When orthorhombic CuRh5W4 (Pmmm) is calculated with DFT-r2SCAN, the heat of formation is -0.13 eV atom⁻¹.